DFT results

compound  symmetry  theory  net magnetization [Bohr magnetons per atom]
RbAgRuBr6  C2  r2SCAN+rVV10  0.00